Relaxed structures from a DFT study of interstitial F near the interface of amorphous Al2O3 on amorphous InGaZn4O7

They can include metastable forms and reference structures, such as a clean host or a free molecule. Learned potentials proposed many of the starting structures, and made any amorphous part.

A periodic cell (Al52FGa11In11O155Zn44, charge +1), relaxed in r2SCAN:
274
Lattice="11 0 0 0 11 0 0 0 25.5228" pbc="T T T"
O 2.178 0.304 0.05
Al 3.619 1.335 0.057
Zn 3.574 4.374 0.057
Zn 0.56 1.322 0.217
O 5.528 3.913 0.192
O 8.568 7.755 0.197
Zn 2.306 6.919 0.316
Zn 5.095 8.623 0.347
Al 10.691 4.56 0.362
Ga 6.619 0.486 0.518
Zn 10.531 7.877 0.472
O 6.978 9.712 0.58
In 7.552 5.817 0.658
O 3.216 8.814 0.781
Zn 8.612 2.285 1.438
O 6.008 7.202 1.44
O 3.001 5.592 1.456
O 3.973 1.85 1.716
O 10.424 1.548 1.849
O 6.864 1.347 2.128
O 7.766 3.969 2.079
O 0.861 7.599 2.124
In 7.745 8.452 2.129
O 10.858 4.458 2.158
In 5.71 3.192 2.28
Zn 4.469 6.509 2.392
Zn 1.355 5.707 2.576
O 8.683 6.601 2.594
Zn 2.37 8.869 2.607
Zn 10.72 10.879 2.782
O 9.543 9.356 2.979
Ga 3.057 0.941 3.057
O 1.681 10.656 3.062
Zn 0.33 2.768 3.183
O 4.871 4.867 3.347
Zn 10.48 7.665 3.546
In 8.943 4.811 3.646
O 3.803 7.901 3.638
O 6.963 9.597 3.675
O 2.163 2.414 3.818
Zn 6.318 0.615 3.86
O 4.402 10.973 3.853
O 5.513 2.489 4.389
Zn 5.275 8.942 4.439
O 1.952 5.471 4.458
Ga 8.67 10.012 4.619
O 10.196 3.359 4.731
In 3.414 3.847 4.67
O 10.302 0.166 4.799
Zn 5.737 5.751 4.852
O 0.938 8.377 4.88
O 9.95 6.31 5.06
Zn 2.619 7.307 5.096
Zn 1.073 10.331 5.134
O 7.563 5.012 5.289
O 7.7 0.447 5.378
O 6.349 7.382 5.6
Zn 4.303 0.518 5.721
In 0.38 4.829 5.756
O 8.916 8.649 5.838
Zn 9.445 1.571 5.921
Ga 8.133 6.858 5.927
O 4.653 4.635 6.107
O 2.448 0.218 6.196
In 6.46 3.234 6.167
O 5.108 9.763 6.204
O 1.84 3.572 6.649
In 10.76 7.964 6.613
O 3.304 7.746 6.86
Zn 6.674 10.799 6.924
Zn 1.526 1.644 7.006
O 5.415 1.45 7.053
O 8.204 2.466 7.155
Zn 5.37 8.18 7.275
O 0.596 6.175 7.431
Zn 2.786 9.599 7.448
O 0.785 9.466 7.545
O 10.708 1.486 7.583
O 8.733 6.871 7.752
Zn 4.686 5.098 7.982
O 6.274 4.041 8.212
Zn 2.359 6.793 8.232
O 6.733 9.557 8.424
Ga 1.989 3.824 8.511
O 5.603 6.742 8.529
Zn 4.245 1.184 8.585
Zn 9.731 2.876 8.557
Zn 0.049 10.854 8.642
Zn 7.007 2.343 8.788
O 2.562 2.1 8.873
Zn 7.312 5.623 8.857
Zn 10.252 5.733 8.93
O 3.866 10.291 8.934
O 3.123 5.117 9.12
In 8.371 8.49 9.176
O 8.8 4.477 9.348
O 0.398 4.01 9.386
O 9.502 10.158 9.676
O 5.71 1.388 9.93
O 2.372 7.719 9.866
O 8.568 2.049 10.073
Zn 5.688 10.215 10.076
O 10.412 7.162 10.236
O 1.163 10.973 10.262
O 7.519 7.057 10.424
Zn 5.512 7.258 10.395
In 2.838 9.602 10.703
Ga 8.549 0.377 10.816
In 2.156 1.696 10.978
Ga 1.059 7.269 11.043
Ga 8.424 3.684 11.113
Zn 3.457 5.101 11.228
O 4.771 8.83 11.239
O 6.601 3.904 11.34
Zn 0.404 4.405 11.349
O 7.178 10.332 11.326
Ga 5.412 2.47 11.388
Zn 10.773 9.996 11.407
O 3.707 3.179 11.462
Zn 8.967 6.941 11.748
O 3.505 0.306 11.804
O 9.608 4.946 11.838
O 4.935 6.135 11.937
O 1.689 5.771 12.023
O 1.176 8.818 12.032
O 0.717 2.671 12.124
O 9.753 0.427 12.19
O 9.386 8.664 12.618
Zn 6.462 5.294 12.77
O 8.469 2.674 12.893
Zn 4.745 7.838 12.988
Zn 7.723 9.581 13.031
O 5.65 1.622 13.122
Ga 10.194 1.995 13.11
Al 4.124 0.536 13.414
O 7.997 6.227 13.599
Zn 10.987 8.6 13.685
Zn 9.659 5.26 13.798
O 3.001 7.534 13.837
Al 1.994 6.068 13.984
Ga 7.123 2.423 14.121
Zn 1.586 2.733 14.13
Zn 4.325 3.256 14.093
O 6.329 8.343 14.088
O 2.766 4.449 14.193
O 0.195 6.688 14.181
O 3.187 1.679 14.258
O 6.182 4.072 14.338
O 0.244 1.245 14.362
O 10.598 3.74 14.387
O 4.214 10 14.353
O 7.217 10.63 14.617
O 1.234 9.624 14.823
Al 7.542 7.318 14.95
Al 2.849 8.907 14.92
Al 5.77 9.797 15.281
Al 0.382 0.011 15.518
O 7.835 1.895 15.757
O 8.968 7.896 15.816
O 1.792 5.97 15.914
Al 8.141 0.183 15.986
O 4.363 5.734 16.044
Al 0.191 6.701 16.003
O 9.751 10.449 15.961
Al 10.824 3.787 16.115
Al 2.982 4.496 16.149
Al 5.917 4.807 16.055
O 4.559 3.267 16.168
O 6.794 6.407 16.223
O 1.561 3.277 16.275
O 5.382 0.224 16.568
O 10.122 5.425 16.556
O 3.104 8.36 16.558
O 6.208 8.882 16.723
O 7.456 4.186 16.907
O 0.945 0.673 16.974
O 0.278 8.148 17.025
Al 9.706 8.977 16.965
Al 4.871 1.82 17.132
O 9.89 2.898 17.24
Al 3.565 6.575 17.446
Al 7.985 2.568 17.504
Al 8.616 5.339 17.546
Al 1.736 2.054 17.574
O 7.757 10.95 17.701
Al 6.514 7.482 17.809
Al 1.843 8.603 17.792
O 3.36 1.415 18.019
O 3.096 4.79 17.95
Al 6.032 10.196 18.013
O 6.182 2.485 18.174
O 7.85 6.575 18.536
O 5.039 6.738 18.503
O 2.393 7.211 18.643
O 9.523 9.428 18.68
O 1.709 10.101 18.673
O 1.141 2.957 18.949
O 4.29 9.686 18.854
O 8.797 1.89 19.049
Al 3.174 0.005 19.102
Al 10.226 3.056 19.103
O 9.176 4.544 19.103
Al 8.926 0.127 19.222
O 6.442 8.838 19.181
F 5.737 0.452 19.37
Al 2.547 4.244 19.524
Al 5.758 3.162 19.734
O 3.972 3.153 20.107
O 6.446 4.779 20.059
O 1.131 5.313 20.076
Al 5.185 6.03 20.127
Al 9.964 8.46 20.07
Al 8.184 5.6 20.159
O 0.687 8.361 20.227
O 10.636 0.285 20.316
Al 2.007 6.987 20.367
Al 4.949 8.801 20.371
O 9.317 6.957 20.491
Al 1.042 10.116 20.465
O 3.568 5.601 20.648
O 7.886 10.853 20.643
O 2.471 0.222 20.721
O 10.53 3.047 20.943
O 3.26 8.332 21.007
Al 6.303 0.455 21.083
O 5.958 2.18 21.199
O 5.784 7.293 21.19
Al 0.57 4.383 21.431
O 5.26 10.105 21.565
Al 10.742 1.465 21.696
O 9.543 9.142 21.676
Al 4.272 2.661 21.841
O 8.358 5.527 22.047
O 2.189 3.781 22.053
O 1.818 6.605 22.173
Al 9.023 7.276 22.217
Al 8.517 10.493 22.265
O 0.918 10.069 22.399
Al 2.362 0.289 22.519
Al 3.277 5.343 22.532
O 9.28 1.161 22.619
O 3.943 1.163 22.727
O 4.701 4.102 22.841
Al 2.966 8.066 22.752
O 1.111 1.614 22.897
O 6.855 0.359 22.957
O 10.785 4.798 22.986
Al 5.95 7.268 23.05
O 7.636 7.927 23.032
O 4.197 6.831 23.194
O 10.419 7.462 23.328
Al 5.028 10.565 23.343
O 7.548 3.389 23.445
Al 8.958 4.576 23.365
Al 10.633 9.272 23.424
O 3.244 9.858 23.491
Al 7.911 1.68 23.592
Al 0.807 6.334 23.682
Al 1.658 3.247 23.773
O 8.98 9.941 23.93
Al 6.033 4.247 24.011
O 2.283 5.081 24.126
O 5.741 8.909 24.054
O 6.515 5.913 24.218
O 1.924 7.875 24.231
Al 7.706 8.878 24.563
O 3.026 2.721 24.773
Al 2.119 9.568 25.029
O 5.047 0.426 25.053
O 0.395 3.138 25.107
O 0.298 9.527 25.137
O 9.08 4.734 25.15
O 8.009 1.448 25.305
O 0.362 6.129 25.464

A periodic cell (Al52FGa11In11O155Zn44, net moment 1 μB), relaxed in r2SCAN:
274
Lattice="11 0 0 0 11 0 0 0 25.5228" pbc="T T T"
O 2.235 0.339 0.021
Zn 3.618 4.42 0.043
Al 3.685 1.367 0.054
Zn 0.6 1.333 0.205
O 5.586 3.948 0.165
O 8.599 7.748 0.165
Al 10.721 4.572 0.343
Zn 2.29 6.968 0.414
Zn 5.133 8.657 0.394
Ga 6.721 0.513 0.525
Zn 10.553 7.903 0.472
O 7.071 9.743 0.598
In 7.591 5.819 0.664
O 3.254 8.848 0.822
Zn 8.671 2.327 1.41
O 6.048 7.209 1.433
O 3.031 5.595 1.469
O 4.018 1.89 1.713
O 10.467 1.562 1.829
O 6.942 1.377 2.13
O 7.811 3.993 2.067
O 10.891 4.457 2.135
O 0.914 7.606 2.12
In 7.791 8.451 2.131
In 5.76 3.208 2.274
Zn 4.504 6.526 2.393
Zn 1.379 5.69 2.594
O 8.732 6.6 2.561
Zn 2.408 8.902 2.654
Zn 10.739 10.897 2.778
Ga 3.097 0.964 3.046
O 9.584 9.36 2.966
O 1.706 10.691 3.043
Zn 0.367 2.776 3.179
O 4.924 4.885 3.326
In 8.989 4.826 3.65
Zn 10.528 7.686 3.559
O 3.838 7.908 3.638
O 6.994 9.595 3.656
O 2.201 2.436 3.803
O 4.436 10.99 3.827
Zn 6.348 0.631 3.86
O 5.541 2.519 4.374
O 1.982 5.454 4.461
Zn 5.32 8.943 4.454
In 3.475 3.845 4.649
Ga 8.679 10.027 4.616
O 10.247 3.373 4.719
O 10.31 0.184 4.785
Zn 5.781 5.76 4.845
O 0.975 8.405 4.872
O 10 6.31 5.04
Zn 2.643 7.287 5.079
Zn 1.075 10.364 5.136
O 7.605 5.022 5.279
O 7.696 0.44 5.382
O 6.396 7.394 5.576
Zn 4.322 0.521 5.708
In 0.42 4.819 5.782
O 8.968 8.646 5.804
Zn 9.477 1.574 5.936
Ga 8.172 6.867 5.92
O 4.674 4.665 6.085
O 2.457 0.251 6.17
In 6.486 3.237 6.173
O 5.098 9.758 6.202
In 10.8 7.989 6.619
O 1.862 3.569 6.72
O 3.295 7.71 6.833
Zn 6.66 10.809 6.937
O 5.402 1.471 7.039
Zn 1.564 1.641 7.068
O 8.258 2.5 7.138
Zn 5.392 8.172 7.27
O 0.593 6.187 7.431
Zn 2.839 9.586 7.35
O 10.748 1.479 7.631
O 0.815 9.496 7.556
O 8.755 6.891 7.744
Zn 4.7 5.111 7.966
O 6.285 4.052 8.186
Zn 2.37 6.777 8.214
O 5.604 6.751 8.531
O 6.788 9.619 8.451
Zn 4.236 1.19 8.597
Zn 9.768 2.888 8.571
Ga 2.003 3.795 8.592
Zn 0.102 10.864 8.707
Zn 7.065 2.37 8.758
Zn 7.321 5.636 8.832
O 3.879 10.273 8.842
Zn 10.245 5.747 8.927
O 2.576 2.102 9.027
O 3.143 5.122 9.128
In 8.386 8.51 9.183
O 0.402 4.059 9.423
O 8.804 4.482 9.36
O 9.553 10.151 9.741
O 2.322 7.704 9.848
O 5.754 1.449 9.875
O 8.619 2.053 10.079
Zn 5.659 10.248 10.094
O 10.367 7.176 10.245
O 1.196 0.005 10.365
O 7.524 7.075 10.423
Zn 5.539 7.246 10.395
In 2.849 9.591 10.585
Ga 8.547 0.382 10.811
Ga 1.016 7.279 11.034
Ga 8.415 3.696 11.104
In 2.186 1.688 11.235
Zn 3.44 5.203 11.167
O 4.744 8.787 11.207
Ga 5.412 2.51 11.312
O 6.592 3.943 11.32
O 7.149 10.387 11.339
Zn 0.364 4.403 11.389
O 3.803 0.271 11.491
Zn 10.82 10.052 11.472
O 3.746 3.292 11.569
Zn 8.927 6.924 11.761
O 9.567 4.96 11.893
O 1.66 5.793 12.023
O 4.923 6.144 11.975
O 1.146 8.796 12.057
O 0.522 2.652 12.156
O 9.663 0.336 12.281
O 8.329 2.595 12.823
Zn 6.42 5.265 12.796
O 9.299 8.543 12.796
Zn 4.751 7.871 12.963
Zn 7.755 9.683 13.021
O 5.514 1.678 13.105
Al 4.099 0.486 13.195
Ga 10.041 1.957 13.158
O 2.751 1.535 13.469
O 7.918 6.192 13.672
Zn 10.967 8.498 13.703
Zn 4.058 3.223 13.771
Zn 9.614 5.281 13.852
O 3.008 7.527 13.854
Al 1.988 6.072 13.989
Ga 6.998 2.407 14.072
O 6.335 8.432 14.09
Zn 1.363 2.653 14.211
O 2.491 4.375 14.188
O 0.232 6.595 14.309
O 4.196 10.06 14.263
O 6.084 4.035 14.375
O 10.973 1.24 14.538
O 10.259 3.651 14.498
O 7.167 10.77 14.576
O 1.176 9.609 14.775
Al 7.586 7.408 14.93
Al 2.83 8.964 14.862
Al 5.772 9.83 15.24
Al 0.283 10.918 15.561
O 7.73 1.954 15.716
O 3.896 2.746 15.706
Al 6.031 4.974 15.94
O 9.066 7.7 15.899
Al 8.106 0.24 15.972
O 4.338 5.36 16.02
O 1.944 5.996 16.048
O 9.624 10.348 16.01
Al 2.853 4.229 16.074
Al 0.287 6.617 16.137
O 6.584 6.628 16.121
Al 10.53 3.6 16.209
O 1.266 3.142 16.299
O 5.237 0.151 16.542
O 3.244 8.532 16.483
O 10.221 5.325 16.72
O 6.596 9.087 16.707
Al 4.579 1.763 16.933
O 7.486 4.368 16.858
Al 9.746 8.874 16.996
O 0.906 0.378 17.064
O 0.383 8.155 17.088
Al 7.665 2.665 17.391
O 9.584 2.767 17.446
Al 3.5 6.229 17.395
Al 1.522 1.875 17.572
Al 8.695 5.388 17.66
Al 6.396 7.521 17.741
O 7.693 0.319 17.765
O 5.811 2.662 17.82
Al 2.055 8.625 17.768
O 3.021 4.524 17.897
O 3.194 1.495 17.995
Al 6.052 10.341 17.965
O 5.047 6.486 18.359
O 7.793 6.648 18.508
O 2.51 7.135 18.569
O 9.489 9.446 18.687
O 2.479 9.928 18.856
O 1.064 2.851 18.97
O 5.819 8.863 18.99
Al 8.807 0.057 19.156
F 7.663 2.552 19.221
Al 10.21 3.036 19.244
O 9.235 4.617 19.204
Al 3.453 0.348 19.28
O 5.235 0.293 19.315
Al 2.486 4.014 19.465
O 9.878 1.307 19.647
Al 5.859 3.081 19.604
O 1.192 5.221 20.041
Al 5.213 5.947 20.041
O 3.982 3.106 20.113
O 6.479 4.737 20.052
O 0.831 8.256 20.116
Al 10.137 8.591 20.113
Al 8.185 5.689 20.189
Al 2.067 6.828 20.284
O 9.307 7.116 20.453
Al 5.016 8.689 20.565
Al 1.758 9.744 20.555
O 7.765 10.756 20.556
O 3.604 5.656 20.653
O 0.256 10.882 20.696
O 2.781 0.25 20.879
Al 6.155 0.387 20.937
O 3.235 8.469 20.997
O 5.958 2.117 21.134
O 10.556 3.154 21.073
O 5.851 7.217 21.142
Al 10.739 1.431 21.505
Al 0.629 4.445 21.493
O 9.633 9.227 21.705
O 5.32 10.004 21.667
Al 4.359 2.661 21.842
O 8.427 5.605 22.04
O 2.224 3.792 22.074
O 1.845 6.634 22.145
Al 9.075 7.345 22.199
Al 8.456 10.475 22.25
O 9.281 1.113 22.482
Al 3.329 5.371 22.526
O 1.209 9.825 22.464
Al 2.449 0.342 22.62
O 4.051 1.209 22.847
O 4.762 4.13 22.816
Al 2.938 8.12 22.79
O 1.124 1.569 22.882
O 6.881 0.35 22.963
O 10.832 4.889 23.02
O 7.659 8.02 22.958
O 4.231 6.91 23.13
Al 6.001 7.278 23.064
Al 9.013 4.612 23.34
O 10.463 7.505 23.323
O 7.609 3.407 23.379
Al 10.677 9.308 23.419
Al 5.124 10.585 23.422
Al 7.969 1.685 23.526
O 3.361 9.868 23.576
Al 0.858 6.368 23.703
Al 1.696 3.229 23.768
O 9.015 9.969 23.931
Al 6.097 4.261 23.985
O 2.34 5.117 24.116
O 5.819 8.896 24.121
O 6.574 5.934 24.178
O 1.971 7.867 24.283
Al 7.747 8.901 24.568
O 3.06 2.755 24.791
O 5.121 0.429 25.118
O 0.421 3.15 25.079
O 9.106 4.738 25.132
O 0.344 9.561 25.136
Al 2.175 9.588 25.058
O 8.069 1.499 25.259
O 0.384 6.149 25.47

A periodic cell (Al52FGa11In11O155Zn44, charge -1), relaxed in r2SCAN:
274
Lattice="11 0 0 0 11 0 0 0 25.5228" pbc="T T T"
O 2.168 0.301 0.052
Al 3.609 1.329 0.069
Zn 3.586 4.346 0.071
Zn 0.549 1.326 0.201
O 5.529 3.893 0.2
Zn 2.388 6.854 0.172
O 8.578 7.774 0.202
Al 10.698 4.59 0.35
Zn 5.083 8.625 0.365
Ga 6.619 0.495 0.517
Zn 10.545 7.895 0.496
O 6.99 9.727 0.584
In 7.561 5.838 0.67
O 3.192 8.792 0.758
Zn 8.614 2.288 1.441
O 3.001 5.604 1.436
O 5.997 7.213 1.443
O 3.954 1.864 1.719
O 10.426 1.554 1.843
O 6.86 1.352 2.129
O 7.767 3.965 2.079
O 10.862 4.481 2.139
O 0.809 7.617 2.141
In 7.738 8.462 2.133
In 5.708 3.194 2.292
Zn 4.456 6.525 2.396
Zn 1.352 5.748 2.546
O 8.641 6.591 2.584
Zn 2.337 8.866 2.579
Zn 10.724 10.892 2.807
O 9.525 9.373 2.976
Ga 3.042 0.94 3.062
O 1.674 10.655 3.056
Zn 0.336 2.792 3.162
O 4.864 4.879 3.335
In 8.936 4.816 3.648
Zn 10.464 7.694 3.581
O 3.776 7.915 3.623
O 6.94 9.586 3.671
O 2.157 2.426 3.81
O 4.401 10.982 3.833
Zn 6.309 0.619 3.861
O 5.493 2.51 4.394
O 1.943 5.471 4.431
Zn 5.242 8.962 4.444
Ga 8.644 10.023 4.616
O 10.203 3.371 4.71
In 3.413 3.851 4.673
O 10.287 0.17 4.803
Zn 5.735 5.753 4.845
O 0.91 8.371 4.892
O 9.936 6.304 5.048
Zn 2.595 7.307 5.081
Zn 1.03 10.317 5.211
O 7.557 5.01 5.289
O 7.67 0.445 5.368
O 6.353 7.385 5.579
Zn 4.306 0.537 5.708
In 0.38 4.837 5.745
O 8.92 8.644 5.808
Zn 9.445 1.583 5.919
Ga 8.128 6.862 5.924
O 4.643 4.658 6.104
O 2.451 0.245 6.174
In 6.457 3.24 6.185
O 5.061 9.763 6.213
O 1.844 3.587 6.642
In 10.743 7.963 6.644
O 3.275 7.725 6.835
Zn 6.649 10.795 6.919
O 5.411 1.461 7.047
Zn 1.535 1.654 7.012
O 8.215 2.481 7.145
Zn 5.37 8.156 7.255
O 0.585 6.168 7.428
Zn 2.843 9.603 7.404
O 0.793 9.512 7.472
O 10.722 1.495 7.59
O 8.754 6.897 7.743
Zn 4.686 5.117 7.986
O 6.255 4.038 8.215
Zn 2.359 6.793 8.225
O 6.761 9.593 8.422
Zn 9.72 2.879 8.543
Ga 1.99 3.834 8.509
O 5.603 6.754 8.543
Zn 4.253 1.19 8.585
Zn 0.069 10.858 8.639
Zn 7.008 2.351 8.789
O 2.568 2.111 8.864
Zn 7.304 5.623 8.862
Zn 10.247 5.729 8.94
O 3.86 10.303 8.924
O 3.119 5.125 9.125
In 8.354 8.505 9.19
O 8.797 4.475 9.349
O 0.4 4.013 9.383
O 9.528 10.15 9.668
O 2.352 7.734 9.847
O 5.713 1.385 9.933
O 8.569 2.046 10.07
Zn 5.693 10.216 10.068
O 10.427 7.15 10.246
O 1.174 10.973 10.258
O 7.531 7.06 10.435
Zn 5.525 7.263 10.406
In 2.847 9.606 10.691
Ga 8.558 0.367 10.8
In 2.161 1.696 10.971
Ga 8.433 3.682 11.112
Ga 1.072 7.268 11.052
Zn 3.47 5.094 11.237
O 4.763 8.828 11.241
Zn 0.413 4.41 11.347
O 7.198 10.311 11.312
Ga 5.42 2.469 11.389
O 3.715 3.173 11.445
O 6.612 3.9 11.351
Zn 10.785 9.99 11.412
O 3.507 0.311 11.802
O 9.618 4.939 11.843
Zn 8.979 6.934 11.758
O 4.947 6.122 11.947
O 1.704 5.767 12.027
O 1.193 8.816 12.036
O 0.729 2.678 12.112
O 9.764 0.432 12.165
O 9.404 8.659 12.614
Zn 6.473 5.29 12.789
O 8.482 2.668 12.897
Zn 4.735 7.83 12.981
Zn 7.73 9.561 13.018
O 5.667 1.607 13.113
Ga 10.21 1.988 13.095
Al 4.14 0.528 13.406
O 8.015 6.22 13.605
Zn 10.993 8.59 13.691
Zn 9.677 5.253 13.81
O 3 7.524 13.845
Al 2.007 6.053 14.005
Ga 7.136 2.404 14.121
Zn 4.347 3.247 14.133
O 6.341 8.312 14.063
Zn 1.601 2.703 14.15
O 2.781 4.431 14.202
O 0.212 6.678 14.195
O 0.267 1.22 14.315
O 3.22 1.67 14.268
O 6.203 4.053 14.348
O 4.216 9.979 14.325
O 10.613 3.731 14.394
O 7.205 10.609 14.601
O 1.224 9.623 14.821
Al 2.839 8.908 14.917
Al 7.552 7.303 14.968
Al 5.768 9.751 15.252
Al 0.36 0.022 15.518
O 7.823 1.864 15.764
O 8.999 7.884 15.813
O 1.808 5.96 15.924
Al 8.093 0.147 15.999
O 4.375 5.709 16.043
Al 0.212 6.706 16.023
O 9.714 10.446 15.951
Al 10.852 3.777 16.12
Al 5.929 4.776 16.079
O 4.614 3.238 16.202
Al 2.992 4.479 16.173
O 6.828 6.352 16.218
O 1.581 3.258 16.28
O 3.133 8.371 16.55
O 5.392 0.157 16.556
O 10.151 5.417 16.567
O 6.244 8.796 16.66
O 0.891 0.655 16.967
O 7.431 4.131 16.971
O 0.315 8.165 17.034
Al 9.736 8.976 16.957
Al 4.883 1.756 17.144
O 9.868 2.932 17.234
Al 3.587 6.569 17.446
Al 7.984 2.513 17.519
Al 1.727 1.982 17.562
Al 8.662 5.243 17.566
O 7.694 10.936 17.727
Al 6.575 7.437 17.834
Al 1.896 8.653 17.808
O 3.354 1.399 17.986
O 3.115 4.785 17.959
Al 6.029 10.029 17.969
O 6.209 2.337 18.238
O 7.905 6.499 18.518
O 5.067 6.712 18.498
O 2.407 7.216 18.627
O 9.525 9.433 18.667
O 4.429 9.726 18.838
O 1.829 10.088 18.757
O 1.152 2.935 18.932
O 8.837 1.851 19.029
Al 10.254 3.015 19.102
O 9.215 4.502 19.15
Al 3.312 0.031 19.189
Al 8.875 0.098 19.232
O 6.583 8.772 19.154
Al 2.554 4.223 19.512
F 5.044 0.755 19.791
Al 5.777 3.119 19.76
O 6.458 4.753 20.034
O 3.991 3.173 20.143
O 1.15 5.299 20.071
Al 8.197 5.587 20.148
Al 5.195 6.001 20.12
Al 9.967 8.459 20.055
O 10.614 0.255 20.331
Al 2.027 6.997 20.348
O 0.682 8.359 20.252
Al 5.071 8.781 20.319
Al 1.077 10.127 20.421
O 9.337 6.945 20.485
O 7.753 10.94 20.621
O 3.575 5.606 20.659
O 2.456 0.265 20.761
O 10.564 3.014 20.952
O 3.3 8.335 20.976
Al 6.178 0.521 21.168
O 5.812 7.246 21.194
O 6.045 2.294 21.32
Al 0.573 4.375 21.422
O 9.456 9.159 21.627
O 5.321 10.019 21.621
Al 10.749 1.428 21.705
Al 4.304 2.694 21.869
O 8.337 5.542 22.047
O 2.184 3.794 22.08
O 1.821 6.614 22.16
Al 8.991 7.303 22.188
Al 8.451 10.515 22.225
O 0.894 10.09 22.412
Al 2.365 0.305 22.527
Al 3.272 5.366 22.532
O 9.253 1.165 22.6
O 3.986 1.161 22.713
Al 2.969 8.092 22.711
O 1.107 1.617 22.935
O 4.69 4.134 22.882
O 6.824 0.378 22.998
O 10.777 4.825 22.97
Al 5.941 7.268 23.048
O 7.622 7.921 23.052
O 4.184 6.859 23.21
O 10.396 7.497 23.293
Al 8.955 4.607 23.363
Al 10.607 9.302 23.418
Al 5.031 10.528 23.371
O 7.561 3.415 23.481
O 3.24 9.872 23.491
Al 7.902 1.699 23.589
Al 0.776 6.372 23.644
Al 1.657 3.255 23.778
O 8.952 9.957 23.898
Al 6.038 4.259 24.03
O 2.292 5.108 24.142
O 5.74 8.901 24.088
O 6.499 5.926 24.246
O 1.898 7.905 24.186
Al 7.704 8.884 24.567
O 3.023 2.712 24.77
Al 2.097 9.567 25.015
O 5.031 0.408 25.08
O 0.396 3.158 25.108
O 9.088 4.77 25.148
O 0.275 9.545 25.136
O 8.01 1.458 25.305
O 0.367 6.158 25.438
